an extra Li atom in porous organosilicate glass (SiCOH) with two methyl groups to three Si, charge 0, mean over cells' lowest sites by PBEsol on r²SCAN geometries (remark: not checked against measurements; the glass is a bond-switching model) -> solution energy (against bulk Li) 1.03 eV, solution energy (against a free Li atom) -0.65 eV
gas-phase dissociation SbH2(OMe)⁺ → SbH2 + OCH3⁺ (rearranged) by ωB97M-V//ωB97X-D3(BJ) (remark: not checked against measurements) -> dissociation energy at 0 K 0.81 eV
cubic BN, N-site As (As_N), charge state 0, 1×10²⁰ defects per cm³ by PBEsol (partly with r²SCAN force constants) + T-matrix and Boltzmann transport (remark: the same calculation in r2SCAN missed its lab check) -> lattice thermal conductivity at 300 K (with only the defect's mass change) 357 W/(m K), lattice thermal conductivity at 300 K (with only the defect's force-constant change) 658 W/(m K)
peroxide defect formed by hole self-trapping (charge state +2) in amorphous In-Ga-Zn-O (In:Ga:Zn = 3:1:2), on atoms within a few Å of an O site at the VBM, initial O–Zn bond lengths 1.86, 1.92 and 1.96 Å by DFT-HSE06 (remark: a learned potential made the glass; not checked against measurements, and a related check on crystals missed; a single hole may be bound too weakly; one site in one model) -> effective correlation energy U -0.37 eV
single Ir adatom at an Bi-substituted B-type step of Ir(111), with every second edge atom replaced by Bi by r²SCAN+rVV10 (remark: the adatom is metastable, as it's lower once it enters or rearranges the surface; the added element's arrangement is assumed) -> energy at the step's foot relative to the terrace -0.920 eV
*HCN → *CN + *H over W(110) by r²SCAN+rVV10//rev-vdW-DF2 (remark: the same calculation in rev-vdW-DF2 missed its lab check) -> activation barrier from the adsorbed reactant 1.24 eV, energy of the transition state relative to the gas-phase reactant -2.82 eV
Sc in place of Ga paired with O in place of N at the 180° domain wall on (10-10) in wurtzite GaN, the zigzag inversion boundary IDB*, charge +1, defect at (0.333, 0.667, 0) and (0.333, 0.667, -0.5) of the non-polar parent's cell, one defect per 99 Å² of wall by r²SCAN+rVV10 (remark: not checked against measurements; uncorrected for its images' field, which can attract the wall) -> binding energy to the wall (positive if they attract) -0.018 eV, size of its energy difference between the two domains 0.305 eV
corundum (Al2O3), defect pair of O-site N and O-site C (N_O–C_O), charge +1, spin 1, about C1 symmetry, nucleus: Al with 5 O at 1.86 to 1.99 Å and 1 C at 2.02 Å, 2.02 Å from the atom with the most spin by PBEsol on HSE06 geometries (remark: the ground state is unsure; the isotropic part lacks core polarization) -> isotropic ²⁷Al hyperfine coupling a 64.9 MHz, axial ²⁷Al hyperfine coupling b (A∥ = a + 2b) 6.88 MHz
Ag (space group Fm-3m), Al on Ag's site at the intrinsic stacking fault on (111) by RPBE on rescaled r²SCAN geometries (VASP) (remark: not checked against measurements) -> segregation energy (on the site nearest the fault plane, negative if bound) -0.009 eV
a-Si3N4 with 4.3 NH2/nm² and 4.3 NH/nm², reaction [C4H7O2]* + MoO2Cl2 → Cl* + [C4H7O2]MoO2Cl at a full inhibitor layer of butanoic acid (bound by nPrCOOH + NH2* → C4H7O2* + NH3; 4.3 per nm²), less one molecule per cell,, surface cell area 1.16 nm², p = 10 Pa by transition-state theory on optB88-vdW//r²SCAN+rVV10 (remark: not checked against measurements; an unconfirmed saddle; its edge-sharing tetrahedra may be unusually reactive; one patch of a glass that a learned potential made; the slab has a lower form; with estimated vibrations) -> log10 of the net rate per site in s⁻¹, ignoring competing reactions (250 °C) -8.3, log10 of the net rate per site in s⁻¹, ignoring competing reactions (400 °C) -6.7, log10 of the net rate per site in s⁻¹, ignoring competing reactions (550 °C) -5.5
HfN (space group Fm-3m), interstitial O (O_i) diffusion by PBEsol on rescaled r²SCAN geometries (remark: not checked against measurements) -> migration barrier for diffusion in three dimensions (without zero-point energy) 2.48 eV, migration barrier for diffusion in three dimensions (with zero-point energy from r2SCAN) 2.43 eV
isolated system of one neutral nitrogen atom and one neutral scandium atom, vs. Ecm, classical scattering on the repulsive part of V(r), lowest state found by scalar-relativistic MP2 (remark: not checked against measurements; less sure, as one determinant describes the pair poorly) -> momentum-transfer cross section (at 100 eV) 1.97 Å²
substitutional F on the O site in amorphous In-Zn-O (In:Zn = 5:1), O site with d(O–Zn) = 2.07 Å and d(O–In) = 2.16, 2.19, 2.33 Å in the defect-free cell, εF at CBM, μ = ½E(F2) and ½E(O2) by DFT-HSE06 (remark: a learned potential made the glass; not checked against measurements; one site in one model; includes a lasting rearrangement of the glass) -> formation energy (charge -1) 0.93 eV
Ni/1H-WS2 free-standing monolayer with a four-S vacancy cluster made of two adjacent empty columns (one Ni atom) by rev-vdW-DF2 on r²SCAN+rVV10 geometries (remark: the same calculation in r2SCAN+rVV10 missed its lab check) -> binding energy (at its deepest site, against the free atom, positive if bound) 4.36 eV, energy relative to the free atom (at the transition state for passing through) -2.45 eV, energy relative to an adatom on the pristine sheet (at its deepest site) -1.19 eV, energy relative to an adatom on the pristine sheet (at the transition state for passing through) 0.71 eV
ScNi4Sn (space group F-43m), relaxed using the r2SCAN functional by PBEsol + Boltzmann transport with a constant relaxation time (remark: the same calculation in r2SCAN missed its lab check on Hall coefficients for a constant mean free path) -> ordinary weak-field Hall coefficient at 295 K (negative if electron-like) 1.90 ×10⁻¹⁰ m³/C
the reaction SiCl3I* → SiCl3* + I* on Si-terminated HfSi(210) (axes b < c < a) by harmonic transition-state theory on r²SCAN+rVV10//rev-vdW-DF2 (remark: the same calculation in rev-vdW-DF2 missed its lab check on barriers; an adsorbate has partly split; the barrier may be too low, as DFT didn't follow the whole path; it probably has a faster way to split) -> log10 of the forward rate constant in s⁻¹ (200 °C) 11.5, log10 of the forward rate constant in s⁻¹ (300 °C) 11.6, log10 of the forward rate constant in s⁻¹ (400 °C) 11.7
(Ca, Ti)-codoped w-AlN with Ca on 25% and Ti on 25% of cation sites, fully relaxed, single Al24Ca12Ti12N48 SQS, single domain by DFT-r2SCAN (remark: the same calculation in r2SCAN+rVV10 missed its lab check) -> piezoelectric constant d33 15.8 pm/V, piezoelectric constant d31 -6.1 pm/V, piezoelectric constant d15 -3.4 pm/V, piezoelectric constant d33,f of a clamped film (along c) 8.77 pm/V
gas-phase dissociative ionization e⁻ + ZrMeCl3 → ZrMeCl2⁺ + Cl + 2 e⁻ by ωB97M-V//ωB97X-D3(BJ) (remark: not checked against measurements) -> thermochemical threshold energy at 0 K 12.41 eV
second transition state in the aqueous cleavage of the Si-N bond of Si(OH)2-NH in the ring Si(OH)2NH(SiH2NH)2 (a cluster model of silicon nitride) by HF, 3 further explicit waters, etchant at 1 mol/L, associative path; at this point: Si-N breaks by ωB97M-V/SMD//B3LYP-D4 -> Si-N Wiberg bond order (bond to the leaving group) 0.20, intrinsic atomic orbital charge on the central Si 1.89 e, intrinsic atomic orbital charge on the leaving N -0.98 e
bare Pnma-NiSi(010) (shortest cell edge along b), Cl atom (in Cl3OW; bonded to W) of reacted WOCl4 (split into Cl3OW (on Ni and Si) and Cl (on Si)), adsorption density 0.89 nm⁻² by RPBE ΔSCF on r²SCAN+rVV10 geometries (remark: not checked against measurements; the thin slab distorts; the surface is metastable, as it has a lower form; other products may be lower) -> core-level Cl 2p3/2 binding-energy shift (relative to Cl bonded to W in gaseous WOCl4, after adding the adsorbate-free surface's work function) -2.83 eV
gaseous (CH2SiH3)2, name: 1,4-disilabutane by ωB97M-V//ωB97X-D3(BJ) -> C 2p share of the orbital emptied by vertical ionization 54 %, Si 3p share of the orbital emptied by vertical ionization 23 %, H 1s share of the orbital emptied by vertical ionization 19 %, root-mean-square radius of the orbital emptied by vertical ionization 2.0 Å
amorphous-phase HfAl2O5, reaction Hf-O + HF → Hf-F + H-O of one molecule with one Hf-O bond, one typical site: 2.23 Å bond, attacked Hf with 5 O neighbors, leaving O with 1 Al and 2 Hf neighbors, angles to the bond 100° and 140° by PBE0-D3(BJ) on r²SCAN+rVV10 geometries (remark: the same calculation in r2SCAN+rVV10 missed its lab check on reaction energies; a learned potential made the glass; other bonds change too; the search is unsure in glasses with a metal; the molecule falls apart with no barrier) -> reaction energy (from the free gas and the empty glass, negative if favourable) 0.20 eV
hydrogen transfer from adsorbed C2H4 to the Si-terminated (10-11) surface of hexagonal MoSi2 to form adsorbed CH2CH by r²SCAN+rVV10//rev-vdW-DF2 (remark: not checked against measurements) -> reaction energy (each species adsorbed separately) 0.14 eV
perovskite PbTiO3, (001) film at +1% biaxial strain, space group Amm2, pseudocubic axes a ≤ b by r²SCAN+rVV10 (remark: not checked against measurements; the cell is polar, so this may be a frozen ferroelectric's response) -> ionic polarization from formal charges 49.4 μC/cm²